DFT results

a regular Si-Si bond with added N near the interface of SiO2 on Si0.75Ge0.25(001) strained to Si (located in Si0.75Ge0.25, interface 1 at a distance of 1.6 Å) was studied in HSE06 (remark: one site in one model; its rebonding leaves an atom further out short of a bond; this method missed its lab check), where its isotropic Ge-73 hyperfine coupling constant of the atom with the largest spin density, charge state 0 equals -167.8 MHz. Within HSE06, an O-vacancy–2F complex near the interface of a HfO2 overlayer on Ge(001) (0.4 Å into amorphous HfO2 from interface 1, the upper Ge(001) face against HfO2) (remark: one site in one model; this method missed its lab check) is found to have an isotropic Ge-73 hyperfine coupling constant of the atom with the largest spin density, charge state -1 of -190.7 MHz. the Ge interstitial near the interface between HfO2/SiO2 and Si0.75Ge0.25(001) strained to Si (0.9 Å into the Si0.75Ge0.25 from interface 4, the lower (001) face of Si0.75Ge0.25 against SiO2, bonded to 3 O at charge +2, bonded to 2 Si at charge -1) was studied in HSE06 (remark: one site in one model; this method missed its lab check), where its isotropic Ge-73 hyperfine coupling constant of the atom with the largest spin density, charge state +1 equals -171.6 MHz.